Simulation summary

formula & symmetry & case & observed & functional & remark & calculated band gap [eV] \\
\hline
CdWSe4 & P2/c & - & - & DFT-LDA & - & 0.00 \\
LuSe2 & Pmmn, no. 59 & - & - & DFT (PBEsol) & - & 0.00 \\
LiCa5Cd5Sn & Imm2, no. 44 & - & - & HISS & - & 0.00 \\
BaLaSn2O6 & P4/mmm, no. 123 & - & - & hybrid DFT (HSE06) & - & 0.00 \\
MnFe2PdPt2 & P4mm, no. 99 & on the lattice of MnFe2PdNi2 & - & hybrid DFT (HSE06) & doubtful: it relaxed to a cell whose proportions differ from the given one's by over 8% & 0.00 \\
GeBi2Te4 & R-3m & -3.6% uniaxial strain along [11-20] & unstrained GeBi2Te4 (R-3m): band gap = 0.2 eV (0 K) & hybrid DFT (HSE06) & - & 0.94 \\
C5FeSe5 & C2/c, no. 15 & - & - & r2SCAN0 & - & 3.05 \\
Mg2Hg5S5Se2 & Cm & - & - & hybrid DFT (HSE06) & - & 0.92 \\
Hf2ZnAl & Amm2, no. 38 & - & - & HISS+SOC & - & 0.00 \\
ordered PbZnS1.5Te0.5 & Amm2, no. 38 & at 2 GPa & - & DFT (r2SCAN) & - & 0.41 \\
ordered Ga0.2Al0.8N & I-4, no. 82 & +3% uniaxial strain along [110] & - & hybrid DFT (HSE06) & - & 4.41 \\
Tl2Bi2Se5 & P-3m1, no. 164 & - & - & r2SCAN+rVV10 & - & 0.00 \\